Simulation summary

InGeSb [P2₁3] was studied in HISS, where its density of states within about 0.4 eV of the Fermi energy equals 0.505 states/eV per atom.

AgAl₇ [Fm3̄m] was studied in r²SCAN+SOC, where its theoretical band gap equals 0.00 eV.

Within HSE06, Au2AgZn [P4/mmm] (at 6 GPa) is found to have a theoretical band gap of 0.00 eV.

Lu₂Ti₂O₇ [C2/m] (+3% uniaxial strain along [001], other dimensions held) was studied in PET-OMat-S (machine-learned potential), where its minimum optical phonon frequency ω_min at the Γ point (imaginary modes negative) equals 99.22 cm⁻¹.

Cd4SSe2Te [R3m] (-1% biaxial strain in the (10-10) plane) was studied in HISS, where its theoretical band gap equals 1.16 eV.

Within LAK, TiPtPd₂ [Cmcm] (remark: doubtful: it includes the strain energy of another functional's geometry) is found to have a ΔEf of -0.65 eV atom⁻¹.

Within HSE06, Ga₃AlN₃As [Pm] (on the lattice of In3AlN3As) is found to have a density of states within about 0.2 eV of the Fermi energy of 0.031 states/eV per atom.

Ir₂Cu₂Pd [R3̄m] was studied in PBEsol+DMFT, where its largest screened d-shell local moment in the paramagnetic phase equals 0.024 μ_B, its instantaneous d-shell moment (maximum over sites) equals 0.607 μ_B and its QP mass enhancement equals 1.006.

HfSnSe₂Te₂ [P3̄m1] (-3.6% uniaxial strain along [0001]) was studied in r²SCAN+D3(BJ), where its mean transverse normal strain equals 0.481 %.

Within PBEsol, CaYPd2 [P4/mmm] is found to have a K0 of 70 GPa.

Fe₅NiGa₂ [I4/mmm] was studied in HSEsol (remark: doubtful: the cell isn't fully relaxed), where its density of states within about 0.4 eV of the Fermi energy equals 0.337 states/eV per atom, its spin polarisation near the Fermi level equals -28.31 %, its largest atomic spin magnetic moment equals 3.015 μ_B and its mixing energy relative to Fe₃Ga and Ni₃Ga in the Pm3̄m structure equals -10.77 meV per atom.

Within PBEsol, TaGe2 [I4/mmm] (remark: without LO-TO splitting) is found to have a highest optical phonon frequency at Γ of 226 cm⁻¹.